{"formula": "SiO₂(101) (α-cristobalite, single SiOH: 4.9 nm⁻²)", "case": "C atom (in C4H12NOSi; bonded to 3 H and N; one of 2 alike) of the adsorbed product of the step O-SiMe2(NMe2)* + N2O → O-SiMe(NMe2)(OMe)* + N2 (earlier: SiMe2(NMe2)2 binds at O-H and loses NMe2 as HNMe2), coverage 0.61 per nm²", "xc": "r²SCAN ΔSCF on r²SCAN+rVV10 geometries", "remark": "its lab check passed, but had no case like this; the product may have lower forms", "C 1s binding energy (referenced to the vacuum level of the adsorbate-free surface, calibrated to one measured line) [eV]": 291.36}
{"formula": "bare Ir(111) surface", "case": "C atom (bonded to H and C, and to 2 Ir of the surface; one of 2 alike) of intact adsorbed C2H2, coverage 0.98 per nm²", "xc": "r²SCAN ΔSCF on r²SCAN+rVV10 geometries", "C 1s XPS peak position on a Fermi-referenced binding-energy scale calibrated with one measured line [eV]": 283.68}
{"formula": "hydroxylated m-HfO₂(1̄11) slab with 2.3 singly coordinated and 2.3 bridge-bonded OH groups per nm² of surface", "case": "C atom (bonded to H, O and C) of intact adsorbed benzaldehyde, coverage 0.76 per nm²", "xc": "HSE06 ΔSCF on r²SCAN+rVV10 geometries", "remark": "its lab check passed, but had no case like this; less sure, as electrons probably drifted into a level that the hole pulls down", "C 1s binding energy (referenced to the vacuum level of the adsorbate-free surface, calibrated to one measured line) [eV]": 293.39}
{"formula": "bare Ru(0001)", "case": "C atom (bonded to O and W; one of 3 alike) of intact adsorbed W(CO)6, coverage 0.99 per nm²", "xc": "PBEsol ΔSCF on r²SCAN+rVV10 geometries", "remark": "its lab check passed, but had no case like this; at best metastable, as a reacted form is lower", "C 1s XPS peak position on a Fermi-referenced binding-energy scale calibrated with one measured line [eV]": 285.80}
{"formula": "Si(100)-(2×1) with the dangling bond of every dimer atom saturated by one H", "case": "C atom (in C3H7Cl2Si; bonded to 2 H and 2 C) of the adsorbed product of the step Si-H* + Si(nPr)Cl3 → Si-Si(nPr)Cl2* + HCl, coverage 0.85 per nm²", "xc": "PBEsol ΔSCF on r²SCAN+rVV10 geometries", "remark": "its lab check passed, but had no case like this; the product may have lower forms", "C 1s binding energy (referenced to the vacuum level of the adsorbate-free surface, calibrated to one measured line) [eV]": 289.50}
{"formula": "O(2×1)/Mo(110) with threefold-hollow adsorption at θ_O = 0.5", "case": "C atom (in C9H17HfN2; bonded to 3 H and N; one of 4 alike) of reacted HfCp(NMe2)3 (split into C9H17HfN2 (on Mo and O) and C2H6N (on Mo)), coverage 0.89 per nm²", "xc": "r²SCAN ΔSCF on r²SCAN+rVV10 geometries", "remark": "its lab check passed, but had no case like this; other products may be lower", "C 1s XPS peak position on a Fermi-referenced binding-energy scale calibrated with one measured line [eV]": 285.09}